1. Fe₂Pt₃(100) surface (space group Fdd2, no. 43), 4.6 Å film: HSEsol theoretical Eg 0.00 eV
2. Sc₄AsTe₃(100) surface (space group I4/mmm, no. 139), 8.5 Å film: HSEsol theoretical Eg 0.00 eV
3. Zn₃Hg₄STe₆ (space group Cm, no. 8): PET-MAD-S 1.6 (machine-learned potential) Voigt–Reuss–Hill shear modulus 17.99 GPa, Young's modulus E in the Hill approximation 47.54 GPa, maximum zone-centre phonon frequency ω_max of the modelled cell 244.8 cm^-1, Poisson's ratio νH in the Hill approximation 0.321, speed of sound (longitudinal, polycrystalline) 3.143 km/s, speed of sound (shear waves, polycrystal) 1.612 km/s
4. Ca₄Ru₄B₃C (space group I4mm, no. 107): SCAN electronic density of states near the Fermi level (within about 0.4 eV) 0.519 states/eV per atom